First-principles data

## B2Br3I3 in Pm, at 4 GPa
DD-RSH-CAM results
calculated min. direct gap: 4.328 eV

## rhombohedral CrVF6 in R-3, No. 148, keeping the CrMoF6 lattice
DFT-PBEsol results
average nearest-neighbor distance: 1.930 Å
average distance from the V site to its 6 nearest neighbors: 1.933 Å

## orthorhombic Fe3CoPtNi7 in Pmm2, No. 25
EAM (force field) results
softest optical mode frequency at q = 0 (negative if unstable): 87.59 cm^-1

## monoclinic MgSnP2O8 in C2/m, No. 12, ε_biax = -1% in the (010) plane
B3PW91 results
calculated min. direct gap: 5.256 eV